Simulation summary

According to DFT (PBEsol), trigonal CdCuS₂ (P3m1, #156) (remark: without LO-TO splitting) has a top zone-centre optical mode of 319 cm^-1. According to MACE-MPA-0 (machine-learned potential), rhombohedral TaHfSi₂ (R3̄m, #166) has a formation energy from the elements of -0.36 eV atom⁻¹. At the DFT (PBE) level, cubic Sr₂CuAsO₆ (Fm3̄m, #225) (remark: doubtful: it includes the strain energy of another functional's geometry) shows a formation energy from the elements of -1.65 eV atom⁻¹. At the PET-MAD-S 1.6+D3(BJ) (machine-learned potential) level, 1T-HfSe2 (P-3m1) (+1.6% uniaxial strain along [11-20], other dimensions held) (remark: without LO-TO splitting) shows a top zone-centre optical mode of 226 cm^-1. At the DFT (PBEsol) level, trigonal CoZn₄O₅ (P3m1, #156) shows a cell parameter a of 3.211 angstrom, a c-axis length of 25.67 angstrom, a mass density of 5.804 g/cm3 and a mean nearest-neighbour distance of 1.942 angstrom. According to MACE-MPA-0 (machine-learned potential), monoclinic Ag₂GeO₂ (C2/c, #15) (ε_[001] = +3%, uniaxial) has a strain energy of 3.968 meV per atom and a σ (uniaxial, tension positive) of 2.414 GPa. According to DFT (PBEsol), a two-dimensional structure of WSSe (biaxially strained in plane by +1.5%) has a mean nearest-neighbour distance of 2.453 angstrom, a thickness between the outermost atoms of 3.208 angstrom, a smallest first-neighbour distance of tungsten of 2.415 angstrom and a longest center-to-vertex distance in the W coordination polyhedron of 2.527 angstrom. At the hybrid DFT (HSE06) level, a sheet of In2TeSe (remark: doubtful) shows an IP of 5.90 eV. At the SevenNet-0 (machine-learned potential) level, YYbAl2O6 (P-3m1) shows an average volume per atom of 12.1 A^3/atom. According to DFT (PBE), monoclinic Na₂Bi₂S₃Te (Cm, #8) (ε_[100] = +1.6%, uniaxial) has an electron band mass of 0.22 m_0. At the MACE-MPA-0 (machine-learned potential) level, monoclinic aluminium niobate (AlNbO₄) (P2₁/c, #14) shows a B0 of 250 GPa. According to DFT (r2SCAN), rhombohedral AgSbTi₂O₆ (R3, #146) has a hole effective mass (harmonic mean over directions) of 1.538 m_0. According to PBE+U, tetragonal K₂CdFeF₆ (P4/mmm, #123) has a formation energy from the elements of -2.75 eV atom⁻¹. At the DFT (PBE) level, GaAlSb2 (P-4m2) shows a C33 of 74.46 GPa and a C44 of 36.21 GPa. According to DFT (r2SCAN), a two-dimensional structure of CoBrCl (remark: without LO-TO splitting) has a top zone-centre optical mode of 249 cm^-1. At the PBE+D3(BJ) level, HfPtS4 (P2/m) shows a computed band-gap energy of 0.67 eV.